r2SCAN+U gives PbUF6 in Fm-3m, #225 a mean Bader charge on lead atoms of 1.68 e, a mean Bader charge on uranium atoms of 2.87 e and a mean Bader charge on fluorine atoms of -0.76 e.

r2SCAN+rVV10 gives 4Hb-TaS2 a mean Bader charge on tantalum atoms of 1.91 e and a mean Bader charge on sulfur atoms of -0.95 e.

r2SCAN meta-GGA predicts that V6CoSi in Pm-3, #200 has a L* value of 85, a CIELAB a* of 0.00, a CIELAB yellow-blue coordinate b* of 4 and a CIELAB chroma of 4.

r2SCAN+rVV10 gives Pd3CrTe8 in C2/m, #12 a DOS at the Fermi level (SOC included) of 0.32 per eV per atom.

r2SCAN+U gives Ba2MnSi2O7 in C2/c, #15 an average volume of barium atoms by Bader partitioning of 25.1 Å3, an average volume of manganese atoms by Bader partitioning of 12.0 Å3, an average volume of silicon atoms by Bader partitioning of 2.9 Å3 and an average volume of oxygen atoms by Bader partitioning of 16.6 Å3.

r2SCAN+rVV10 gives BaCoGe in Cmme, #67 a Co NQCC (absolute value) of 12.7 MHz, a highest Co NQR frequency of 2.65 MHz, an electric field gradient (EFG) Vzz at germanium nuclei of 4.54 ×10²¹ V/m², an EFG asymmetry parameter η at the Ge site of 0.32, a Ge NQCC (absolute value) of 21.5 MHz and a highest Ge NQR frequency of 3.56 MHz.

r2SCAN meta-GGA gives Ba2Ca3Pd4 in P2_1/c, #14 a resistivity × MFP, worst axis of 52.1 ×10⁻¹⁶ Ω m².

r2SCAN+rVV10 predicts that In3AsSe6 in P-1 has a shear modulus G of 10.6 GPa, a Young's modulus of 28.1 GPa, a Poisson ratio (ν) of 0.32, a density of 5.44 g/cm³, a bulk modulus B of 22.9 GPa and a universal elastic anisotropy index of 5.2.

r2SCAN+rVV10 shifted to the HSE06 gap gives C16H19IO3S in P-1, #2 a n(589 nm) at 36° from the b axis of 1.63, a real part of the refractive index at 589 nm with the electric field 51° off the a axis of 1.84 and a n(589 nm) at 37° from c of 1.97.

r2SCAN+rVV10 predicts that Ba3OS2 in C2/c, #15 has an electron effective mass at 14° from the normal to the bc plane of 0.80 m_e, an effective electron mass at 14° to the c direction of 2.5 m_e and a me* along b of 3.0 m_e.

r2SCAN+rVV10 shifted to the HSE06 gap gives K3Ce2HoS6 in C2/m, #12 (remark: 4f levels left out) a direct absorption edge (α = 1 μm⁻¹) of 3.08 eV, a theoretical offset of the absorption onset above the band gap of 0.06 eV, a direct absorption edge (α = 10 μm⁻¹) of 5.44 eV, a direct contribution to the absorption coefficient at 589 nm of 0.00 per μm and a theoretical maximum power conversion efficiency of a 0.5 μm thick solar cell from direct absorption of 3.1 %.

r2SCAN+U predicts that RaCu3O4 in Cmmm, #65 has a theoretical minimum direct energy gap of 1.43 eV and a theoretical band gap including spin-orbit coupling of 1.26 eV.

r2SCAN meta-GGA predicts that skutterudite Sn3Ir2Se3 has an incompressibility of 104 GPa.

r2SCAN meta-GGA predicts that NaCaSiO3(OH) in P2_1, #4 has a linear pressure coefficient of Eg of 67.5 meV/GPa, a theoretical derivative of the band gap with respect to ln V of -5.90 eV, a theoretical volume deformation potential of the minimum direct band gap of -5.90 eV and a bulk modulus B of 87.4 GPa.

r2SCAN+rVV10 predicts that C13H16N4O3 in P-1, #2 has a formation enthalpy of -0.20 eV per atom.

r2SCAN meta-GGA predicts that CaLaMg2Au4 in P4/mmm, #123 has an electric field gradient (EFG) Vzz at calcium nuclei of 0.40 ×10²¹ V/m², an EFG asymmetry parameter η at the Ca site of 0.00, a Ca NQCC (absolute value) of 0.390 MHz and a highest Ca NQR frequency of 0.084 MHz.

r2SCAN meta-GGA gives Mn3ZnGa2 in P4/mmm, #123 an intraband plasma frequency of 4.39 eV, a Fermi-surface rms average of vF of 4.75 ×10⁵ m/s, an interconnect figure of merit ρλ of 13.8 ×10⁻¹⁶ Ω m², a minimum plasma frequency of 3.73 eV, a maximum Drude plasma frequency of 5.49 eV and a resistivity × MFP along the best axis of 9.90 ×10⁻¹⁶ Ω m².

r2SCAN meta-GGA gives Ti4RuPd in P4/mmm, #123 a cell volume per atom of 15.5 Å³/atom.

r2SCAN meta-GGA predicts that Ba3(BO3)2 in C2/m, #12 has a shear modulus G of 27.4 GPa, a Young's modulus of 71.6 GPa, a Poisson ratio (ν) of 0.31, a density of 5.09 g/cm³, a bulk modulus B of 52.8 GPa and a universal elastic anisotropy index of 2.3.

r2SCAN+rVV10 gives HfI3 in P63/mcm a L* value of 46, a CIELAB a* of -2, a CIELAB yellow-blue coordinate b* of -8 and a CIELAB chroma of 8.

r2SCAN meta-GGA gives Y2MgPtO6 in R3, #146 a conduction-band effective mass of 2.70 m_e.

r2SCAN+rVV10 gives RbBi4S6 in Cmcm, #63 an intraband plasma frequency of 2.63 eV, a Fermi-surface rms average of vF of 6.61 ×10⁵ m/s, an interconnect figure of merit ρλ of 51.7 ×10⁻¹⁶ Ω m², a minimum plasma frequency of 0.65 eV, a maximum Drude plasma frequency of 4.23 eV and a resistivity × MFP along the best axis of 20.8 ×10⁻¹⁶ Ω m².

r2SCAN+U gives EuMn2O5 in Pbam, #55 a formation enthalpy of -2.44 eV per atom.

r2SCAN meta-GGA predicts that TmMgGa in P-62m, #189 has a R(450 nm) of 60 %, a R(550 nm) of 62 %, a R(633 nm) of 62 % and a R(650 nm) of 61 %.